crystal, system, functional, computed band gap [eV]
GaN, sheet, DFT-PBE, 2.2